HSE06 on r2SCAN+rVV10 geometries gives polar o-Hf0.5Zr0.5O2 with 6.25% of the cations replaced by Sc and 1.56% of the O sites left vacant as compensation (clamped to the polar phase's (111) plane at -1% biaxial strain, in its own lowest orientation, one quasi-random Hf15Zr15Sc2O63 cell) (remark: not checked against measurements) a computed energy band gap (counting any defect levels) of 5.02 eV.
r2SCAN+rVV10 predicts that RuO4 adsorbed on OH-terminated amorphous TiO2 (4.1 OH nm⁻²) (1.46 nm² cell) (remark: one patch of a glass that a learned potential made) has a closest O···Ti contact, O of the molecule to Ti of the surface of 2.46 Å and a net Bader charge of the adsorbed molecule of -0.05 e.